Simulation summary

bromoform (CHBr₃) (space group No. 173), at 4.5 GPa / rVV10 / wavenumber of the lowest-lying optical phonon at the Brillouin zone centre (negative if imaginary) 59.91 cm⁻¹
Co2Ni3 (space group Immm), on the lattice of Rh2Ni3 / BEEF-vdW (remark: doubtful) / net magnetic moment μ 1.10 μB/atom